Calculated properties

Compound	Symmetry	Case	Theory	Result
BaGe3O4	P-62c	+0.8% biaxial strain in the (10-10) plane	hybrid DFT (HSE06)	calculated minimum direct energy gap 3.126 eV
ScBiO3	Cc	+0.75% uniaxial strain along [001]	DFT (PBEsol)	calculated minimum direct energy gap 2.771 eV
Ag4SiGeS6	P1	+2% uniaxial strain along [100], other dimensions held	hybrid DFT (HSE06)	calculated minimum direct energy gap 1.899 eV
C9H8ClNO3	P-1	at 3 GPa	TASK	calculated minimum direct energy gap 3.634 eV
zinc-blende Si₀.₅Sn₀.₅	-	-	hybrid DFT (HSE06)	calculated minimum direct energy gap 1.444 eV; harmonic mean of the directional hole effective masses 0.128 m₀
trigonal TeSbCl	No. 156	-	DD-PBE0	calculated minimum direct energy gap 1.481 eV
Sc2Zr2O7	Fd-3m	-	r2SCAN0	calculated minimum direct energy gap 4.468 eV
C10H16N4O4	P21/c	at 2 GPa	DSH	calculated minimum direct energy gap 6.933 eV